DFT results

hexagonal TiPdSi (No. 189) | MACE-MPA-0 (machine-learned potential) | elastic Debye temperature: 430.0 K
rhombohedral W2MoPt (No. 166) | PBEsol (remark: without LO-TO splitting) | highest zone-center phonon frequency: 234 cm-1
orthorhombic Ti7CoCu8 (No. 25) | r2SCAN | volume: 13.7 Å³/atom
cubic cesium hexafluorogermanate (No. 225) | SevenNet-l3i5 (machine-learned potential) | formation energy: -2.82 eV/atom
trigonal CdNi2Br6 (No. 162) | LDA | formation energy: -0.84 eV/atom
trigonal MgZn3SeTe3 (No. 156) | PBEsol (remark: doubtful) | static dielectric constant: 10.6
C3H6S (P21/c), at 1.5 GPa | r²SCAN+D3(BJ) (remark: doubtful) | mean electron effective mass: 2.62 m_e
InSbS (C2/m) | M08-SO | calculated smallest direct gap: 3.424 eV